Simulation summary

Q: What does DD-r2SCANH with spin-orbit coupling give for GeCN3H6I3 (P21/c)?
A: The smallest vertical gap relative to the band gap E_g, both from DD-r2SCANH is 0.06 eV.